Calculated properties

Cu₂WS₄, 2D form, uniaxially strained in-plane by +1%, normal to a shortest lattice vector
functional: PBEsol
lowest optical phonon at the zone centre (negative if imaginary): 95.06 cm⁻¹

ordered Mg₀.₅Cd₀.₅SnO₂ in Pm
functional: PBEsol
mean distance from the Sn site to its 4 nearest neighbours: 2.252 Å

Na₃CuCl₄ in P-43m, constrained to the Na₃CuBr₄ lattice
functional: PBE
lowest optical phonon at the zone centre (negative if imaginary): 37.51 cm⁻¹
mean electronic relative permittivity: 2.385

CsGeI3 in R3m
functional: LDA
remark: doubtful
formation energy: -1.2 eV/atom